Computed values

Ta (space group Im-3m), randomly placed I atoms on Ta sites, 3.0 per 100 lattice sites; DFT-PBEsol; density of states at the Fermi level: 1.2 states/(eV atom)
Al3Sc (space group Pm-3m, no. 221), randomly distributed substitutional Re on Al sites, 16% of Al sites, equivalent to 12.0 per 100 total lattice sites; DFT-PBEsol; density of states at the Fermi level: 0.45 states/(eV atom)
W (space group Im-3m, no. 229), randomly distributed substitutional Mg on W sites, defect-to-lattice-site ratio 12.0:100; DFT-PBEsol; density of states at the Fermi level: 0.51 states/(eV atom)
TaSi2 (space group P6_222, no. 180), freestanding (10-10) thin film (t = 0.37 nm), 5-layer slab, Si-terminated on both sides, outermost Si–Si interlayer spacing 0.66 Å before relaxation; RPBE on rescaled r2SCAN geometries; density of states at the Fermi level: 0.444 states/(eV atom)
Ni2Al3 (space group P-3m1, no. 164), randomly distributed substitutional C on Ni sites, 15% of Ni sites, equivalent to 6.0 per 100 total lattice sites; LDA on PBEsol geometries (remark: many defects may have changed form on relaxing; a cell changed shape, which a film might not allow); density of states at the Fermi level: 0.30 states/(eV atom)
Ir (space group Fm-3m, no. 225), freestanding (111) thin film (t = 3.11 nm), 14-atomic-layer slab, ordered F adsorption on the top side at a coverage of 7.8 × 10¹⁴ atoms/cm²; RPBE on rescaled r2SCAN geometries; density of states at the Fermi level (per atom of the conductor): 1.09 states/(eV atom)
TiSi (space group Pnma), free-standing 1.36 nm diameter [010] nanowire, 36 atoms per repeat, as Ti18Si18; DFT-r2SCAN (remark: magnetic here, unlike the bulk, perhaps spuriously; functionals differ widely on its moments; another spin state competes); density of states at the Fermi level: 0.473 states/(eV atom)
amorphous W72Si18C10, melt-quenched; LDA on PBEsol geometries (remark: a learned potential made the glass); density of states at the Fermi level: 0.56 states/(eV atom)
PdSi (space group Pnma, no. 62), freestanding (100) thin film (t = 0.84 nm), 12-atomic-layer slab, Si-terminated on both sides, unrelaxed spacing of 0.97 Å to the subsurface Pd layer; RPBE on rescaled r2SCAN geometries; density of states at the Fermi level: 0.252 states/(eV atom)
Ru (space group P63/mmc), free-standing 2.99 nm thick (0001) film, 14 atomic layers, with 7.9 H atoms/nm² adsorbed in an ordered layer on the top face; PBEsol on rescaled r2SCAN geometries; density of states at the Fermi level (per atom of the conductor): 0.920 states/(eV atom)
Cu (space group Fm-3m, no. 225), randomly distributed substitutional S on Cu sites, defect-to-lattice-site ratio 12.0:100; r2SCAN on PBEsol geometries; density of states at the Fermi level: 0.25 states/(eV atom)
TaC (space group Fm-3m), free-standing 0.64 nm thick (111) film, 5 atomic layers, both faces Ta-terminated; PBEsol on rescaled r2SCAN geometries; density of states at the Fermi level: 0.706 states/(eV atom)
PtAl2 (space group Fm-3m, no. 225), freestanding (110) thin film (t = 0.63 nm), thickness of 3 atomic planes; PBEsol on rescaled r2SCAN geometries; density of states at the Fermi level: 0.530 states/(eV atom)
NiSi (space group Pnma, no. 62), randomly distributed substitutional Zr on Si sites, 24% of Si sites, equivalent to 12.0 per 100 total lattice sites; LDA on PBEsol geometries (remark: the lattice partly rebuilt itself on relaxing; a cell changed shape, which a film might not allow; not fully relaxed); density of states at the Fermi level: 0.46 states/(eV atom)
Al (space group Fm-3m, no. 225), randomly distributed substitutional Sb on Al sites, defect-to-lattice-site ratio 12.0:100; DFT-PBEsol (remark: a cell changed shape, which a film might not allow); density of states at the Fermi level: 0.44 states/(eV atom)
VSi2 (space group P6_222, no. 180), free-standing [0001] NW (diameter 0.82 nm), 27 atoms per unit cell, composition V9Si18; PBEsol on rescaled r2SCAN geometries (remark: another spin state competes); density of states at the Fermi level: 0.640 states/(eV atom)